Simulation summary

1. alpha-cristobalite SiO2 (101) surface, single silanol coverage 4.9 /nm², reaction O-SiHMe(OEt)* + O3 → O-SiH(OEt)(OOOMe)* (oxidant's insertion; following O-H* + SiHMe(OEt)2 → O-SiHMe(OEt)* + EtOH; the grafted Si is bonded to one O of the surface), 1.63 nm² supercell: ωB97M-V//r2SCAN+rVV10 (remark: not checked against measurements; a lower path may exist; one determinant describes ozone poorly) activation barrier relative to the adsorbed state 1.23 eV, ΔE‡ measured from the infinitely separated reactants 0.97 eV, reverse activation energy 4.10 eV, effective energy barrier (largest climb from any state to any later state on the path) 1.23 eV